Task: estimate the PBEsol on HSE06 geometries result for an Al substitutional on B paired with an Al substitutional on B in hexagonal BN (at the measured lattice, charge +1, spin 1/2, about C2 symmetry, nucleus: B with 3 N at 1.42 to 1.47 Å, 2.88 Å from the atom with the most spin, mean of 2 alike).
Answer: ¹¹B isotropic HFCC -4.37 MHz, dipolar hyperfine coupling T of ¹¹B (A∥ = a_iso + 2T) 0.53 MHz, ¹¹B nuclear quadrupole coupling eQV_zz/h 3.51 MHz and N↑ − N↓ in the atom's Voronoi cell 0.004 electrons